Calculated properties

1. Hf9Ta2NbO3 (P-3m1): SevenNet-l3i5 (machine-learned potential) Θ_D (elastic) 229.2 K
2. HfNbCoSi2 (C2/m): PBEsol Θ_D (elastic) 485.6 K
3. Ta4Ru2NiPdSn4 (I-4): HSE06 Θ_D (elastic) 329.6 K
4. KNa2Au3AsP (R3m): r²SCAN Θ_D (elastic) 163.8 K
5. MgCrAlO4 (Imma): rigid-ion Morse (force field) Θ_D (elastic) 611.0 K
6. Ba4TeSeH4 (Cmmm): r²SCAN Θ_D (elastic) 212.0 K
7. CsRbCu2F6 (I422): r²SCAN Θ_D (elastic) 276.7 K
8. Co2PdAu6 (C2/m): MACE-MPA-0 (machine-learned potential) Θ_D (elastic) 189.7 K
9. MgYPd5As2 (P4/mmm): PBEsol Θ_D (elastic) 250.1 K
10. Zn5S2SeTe2 (R3m): PBEsol Θ_D (elastic) 268.9 K
11. VSnO4 (Cmmm): PBEsol Θ_D (elastic) 633.5 K
12. MgHg2STeSe (P1): PET-OMat-S+D3(BJ) (machine-learned potential) Θ_D (elastic) 156.9 K
13. open-framework elemental silicon (Si24): GFN1-xTB (tight binding) Θ_D (elastic) 476.7 K [experiment: Si (Fd-3m): Debye temperature 647 K]
14. Mo2Al (P-3m1): PBEsol Θ_D (elastic) 450.1 K
15. TaIrO4 (C2/m): PBEsol Θ_D (elastic) 350.6 K
16. Sc3GaO (Cmcm): MACE-MPA-0 (machine-learned potential) Θ_D (elastic) 480.3 K
17. V3C2 (Cmcm): PET-OMat-S (machine-learned potential) Θ_D (elastic) 757.9 K
18. Cs4Tl4Te4SeS (P-1): PET-OMAD-S (machine-learned potential) Θ_D (elastic) 74.65 K
19. CaRhZn (Pnma): PBEsol Θ_D (elastic) 276.8 K
20. ordered Ba0.25Sr0.75S (P4/mmm): PBEsol Θ_D (elastic) 308.3 K
21. La2Ir2Ga3 (C2/m): PET-OMAD-S (machine-learned potential) Θ_D (elastic) 217.2 K
22. ordered Mg0.75Cd0.25S (P-43m): PBEsol0 Θ_D (elastic) 310.4 K
23. GdCuO3 (Pnma): PBEsol Θ_D (elastic) 395.5 K
24. Bi3SbO6 (Pc): SevenNet-0 (machine-learned potential) Θ_D (elastic) 213.7 K